| Compound | Space group | Functional | Remark | B/G | Longitudinal sound velocity [km s⁻¹] | Shear sound velocity [km s⁻¹] | Average sound velocity [km s⁻¹] | θ$_D$ [K] | κ$_{ph}$,min [W/(m K)] |
|---|---|---|---|---|---|---|---|---|---|
| V$_6$ZnGa$_2$ | #2 | DFT (r2SCAN) | metallic, and in good metals electrons carry most of the heat | 1.75 | 5.59 | 3.18 | 3.53 | 438 | 1.1 |
| Ag$_4$In$_3$Sn$_2$ | #12 | DFT (r2SCAN) | metallic, and in good metals electrons carry most of the heat | 5.03 | 3.01 | 1.19 | 1.35 | 141 | 0.37 |
| MgIr$_4$B$_3$ | #47 | DFT (r2SCAN) | metallic, and in good metals electrons carry most of the heat | 2.16 | 5.27 | 2.82 | 3.15 | 412 | 1.2 |
| PuSi (plutonium monosilicide) | #62 | DFT (r2SCAN) | metallic, and in good metals electrons carry most of the heat | 1.44 | 3.88 | 2.33 | 2.58 | 272 | 0.60 |